Within r2SCAN+U, W2O5 (tungsten(V) oxide) (#63) is found to have a maximum local moment m_max of 0.31 μB, a μ_0M of 0.00 T and an energy change from FM to the most stable non-FM ordering of -78 meV per magnetic atom.

FeBSe3 (C2/m) was studied in r2SCAN+rVV10, where its maximum local moment m_max equals 3.38 μB, its μ_0M equals 0.00 T, its Fermi-level spin polarization magnitude equals 0.00 % and its energy change from FM to the most stable non-FM ordering equals -82 meV per magnetic atom.

Within r2SCAN+U, LaMnRhO4 (P21/c) is found to have a maximum local moment m_max of 4.09 μB, a μ_0M of 0.00 T and an energy change from FM to the most stable non-FM ordering of -7 meV per magnetic atom.

Within r²SCAN, Ba3ScInN4 (#2) is found to have a maximum local moment m_max of 0.44 μB, a μ_0M of 0.00 T and a Fermi-level spin polarization magnitude of 0.00 %.

Cr2SiOSe4 (#160) was studied in r2SCAN+rVV10, where its maximum local moment m_max equals 2.98 μB, its μ_0M equals 0.08 T and its energy change from FM to the most stable non-FM ordering equals -3 meV per magnetic atom.

CoAgAs (#129) was studied in r2SCAN+rVV10, where its maximum local moment m_max equals 0.71 μB, its μ_0M equals 0.18 T, its Fermi-level spin polarization magnitude equals 58 % and its energy change from FM to the most stable non-FM ordering equals 13 meV per magnetic atom.

Within r2SCAN+U+rVV10, CrVF7 (#74) is found to have a maximum local moment m_max of 2.40 μB, a μ_0M of 0.20 T and an energy change from FM to the most stable non-FM ordering of -9 meV per magnetic atom.

Within r2SCAN+rVV10, FeScGeSe5 (Pmn21) is found to have a maximum local moment m_max of 3.42 μB, a μ_0M of 0.00 T and an energy change from FM to the most stable non-FM ordering of -374 meV per magnetic atom.

GeIr2O6 (#13) was studied in r²SCAN, where its maximum local moment m_max equals 0.23 μB, its μ_0M equals 0.00 T, its Fermi-level spin polarization magnitude equals 0.00 % and its energy change from FM to the most stable non-FM ordering equals -8 meV per magnetic atom.

Mn2FeCo (P4mm) was studied in r²SCAN, where its maximum local moment m_max equals 3.42 μB, its μ_0M equals 0.00 T, its Fermi-level spin polarization magnitude equals 0.00 % and its energy change from FM to the most stable non-FM ordering equals -117 meV per magnetic atom.

Within r2SCAN+rVV10, La2VTe5 (#6) is found to have a maximum local moment m_max of 2.33 μB, a μ_0M of 0.00 T, a Fermi-level spin polarization magnitude of 0.00 % and an energy change from FM to the most stable non-FM ordering of -31 meV per magnetic atom.

Within r2SCAN+rVV10, ZrNbFe4 (#216) is found to have a maximum local moment m_max of 2.47 μB, a μ_0M of 1.03 T, a Fermi-level spin polarization magnitude of 24 % and an energy change from FM to the most stable non-FM ordering of 66 meV per magnetic atom.

Within r²SCAN, Fe2AlGe (#139) is found to have a maximum local moment m_max of 2.24 μB, a μ_0M of 0.00 T, a Fermi-level spin polarization magnitude of 0.00 % and an energy change from FM to the most stable non-FM ordering of -122 meV per magnetic atom.

La2HfO4 (#166) was studied in r²SCAN, where its maximum local moment m_max equals 0.28 μB, its μ_0M equals 0.00 T, its Fermi-level spin polarization magnitude equals 0.00 % and its energy change from FM to the most stable non-FM ordering equals -40 meV per magnetic atom.

NiPd2O3 (#66) was studied in r2SCAN+U, where its maximum local moment m_max equals 1.60 μB, its μ_0M equals 0.00 T and its energy change from FM to the most stable non-FM ordering equals -13 meV per magnetic atom.

CdFeInTiO6 (#31) was studied in r2SCAN+U, where its maximum local moment m_max equals 3.87 μB, its μ_0M equals 0.00 T and its energy change from FM to the most stable non-FM ordering equals -161 meV per magnetic atom.

Cu3ZnO4 (#2) was studied in r²SCAN, where its maximum local moment m_max equals 0.59 μB, its μ_0M equals 0.00 T and its energy change from FM to the most stable non-FM ordering equals -55 meV per magnetic atom.

Within r2SCAN+U, Cu5FeGa4Rh2O13 (#187) (remark: the magnetic order is undecided) is found to have a maximum local moment m_max of 3.54 μB and a μ_0M of 0.00 T.

Within r²SCAN, Tb6CrBiTe (P-6) (remark: 4f moments left out) is found to have a maximum local moment m_max of 3.51 μB, a μ_0M of 0.05 T, a Fermi-level spin polarization magnitude of 1 % and an energy change from FM to the most stable non-FM ordering of 94.9 meV per magnetic atom.

Within r2SCAN+rVV10, MoSbS4 (#2) is found to have a maximum local moment m_max of 0.70 μB, a μ_0M of 0.00 T and an energy change from FM to the most stable non-FM ordering of -18 meV per magnetic atom.

Within r2SCAN+U, MnCrO3 (Cc) (remark: the magnetic order is undecided) is found to have a maximum local moment m_max of 3.32 μB, a μ_0M of 0.23 T and an energy change from FM to the most stable non-FM ordering of -16.7 meV per magnetic atom.

Ni2HfO5 (P21/c) was studied in r2SCAN+U (remark: the magnetic order is undecided), where its maximum local moment m_max equals 1.66 μB, its μ_0M equals 0.14 T, its Fermi-level spin polarization magnitude equals 100 % and its energy change from FM to the most stable non-FM ordering equals -21 meV per magnetic atom.

Within r2SCAN+rVV10, Cr2SnBi4 (#164) is found to have a maximum local moment m_max of 3.15 μB, a μ_0M of 0.00 T and a Fermi-level spin polarization magnitude of 0.00 %.

Mg3MnScN4 (#11) was studied in HSE, where its maximum local moment m_max equals 1.75 μB, its μ_0M equals 0.00 T and its energy change from FM to the most stable non-FM ordering equals -20 meV per magnetic atom.

Within r2SCAN+rVV10, CdMn3Se4 (#51) is found to have a maximum local moment m_max of 4.35 μB, a μ_0M of 0.00 T and an energy change from FM to the most stable non-FM ordering of -135 meV per magnetic atom.

Within r2SCAN+U+rVV10, MnRhO2(SeO3) (Pna21) is found to have a maximum local moment m_max of 3.48 μB, a μ_0M of 0.54 T and an energy change from FM to the most stable non-FM ordering of 1 meV per magnetic atom.

Within r²SCAN, Zr3MnC (P4/nmm) is found to have a maximum local moment m_max of 3.02 μB, a μ_0M of 0.00 T, a Fermi-level spin polarization magnitude of 0.00 % and an energy change from FM to the most stable non-FM ordering of -250 meV per magnetic atom.

Within r2SCAN+rVV10, CuFe2O2F4 (P42/mnm) is found to have a maximum local moment m_max of 3.83 μB, a μ_0M of 0.00 T and an energy change from FM to the most stable non-FM ordering of -134 meV per magnetic atom.

Within r²SCAN, MnCuP (Pnma) is found to have a maximum local moment m_max of 3.81 μB, a μ_0M of 0.00 T and an energy change from FM to the most stable non-FM ordering of -310 meV per magnetic atom.

Within r²SCAN, Fe2Ni2Ir (#136) is found to have a maximum local moment m_max of 3.21 μB, a μ_0M of 1.64 T, a Fermi-level spin polarization magnitude of 26 % and an energy change from FM to the most stable non-FM ordering of 30 meV per magnetic atom.

CuV4O10 (C2/m) was studied in r²SCAN (remark: the magnetic order is undecided), where its maximum local moment m_max equals 0.28 μB, its μ_0M equals 0.00 T, its Fermi-level spin polarization magnitude equals 0.00 % and its energy change from FM to the most stable non-FM ordering equals -1 meV per magnetic atom.

ZrVTe4 (#11) was studied in r2SCAN+rVV10 (remark: the magnetic order is undecided), where its maximum local moment m_max equals 1.74 μB, its μ_0M equals 0.00 T, its Fermi-level spin polarization magnitude equals 0.00 % and its energy change from FM to the most stable non-FM ordering equals -1 meV per magnetic atom.